DFT results

crystal	system	functional	remark	¹¹⁵In C_Q magnitude (mean of 17 In sites) [MHz]	¹¹⁵In C_Q magnitude (min. of 17 In sites) [MHz]	¹¹⁵In C_Q magnitude (max. of 17 In sites) [MHz]	variability (1 SD) in the magnitude of the ¹¹⁵In QCC (C_Q) across 17 In-occupied sites [MHz]	⟨abs(C_Q)⟩ of ¹¹⁵In over 9 sites bonded to 4 O and 1 H [MHz]
amorphous InGaZnO4	nearest metal to an H on metal at interstitial H (charge -1)	HSE06 on r2SCAN geometries	such values missed their lab check, which had only other elements; a learned potential made the glass; some sites include a lasting rearrangement of the glass; most sites probably have a lower form	240	118	441	92	267